Task: estimate the DFT (r2SCAN) result for tetragonal NbNiIn in No. 107.
Answer: unscreened plasma energy of free electrons 4.22 eV, least unscreened plasma energy over polarisations 4.16 eV, lowest plasmon 14.60 eV, sunlight absorbed by an opaque piece 46 %, daylight through a 10 nm film 17 % and width of hyperbolic range 0.00 eV

Task: estimate the r²SCAN shifted to the HSE06 gap result for orthorhombic PtP2O6 in No. 53.
Answer: refractive index at long wavelengths 1.72, electronic permittivity 2.95, refractive index at 589 nm 1.74, birefringence at long wavelengths 0.066, birefringence at 589 nm 0.071 and Abbe number 54